Simulation summary

Crystal	Space group	Case	Method	Third-order force as a percentage of the second-order force for classical thermal displacements	Four-phonon percentage of the total scattering rate of heat-carrying phonons	100 × κC/(κP + κC)
monoclinic Ge₂InNaO₆	C2/c	temperature: 300 K	r2SCAN	16	17	14
triclinic CuNb₂O₆	P1̄	temperature: 600 K	r2SCAN	21	13	14
hexagonal Na₆S₄Zn	P6₃mc	temperature: 300 K	r2SCAN	27	11	24
orthorhombic perovskite H₃MgNa	-	temperature: 300 K	r2SCAN	20	13	8
MnTe2S6	C2/m	at 600 K	r2SCAN+rVV10	24	17	16
SrAlSiN3	P21	at 300 K	r2SCAN	12	5	2
beta-CNb₂	-	temperature: 600 K	r2SCAN	16	17	1
orthorhombic Al₆Fe	Cmcm	temperature: 300 K	r2SCAN	16	10	12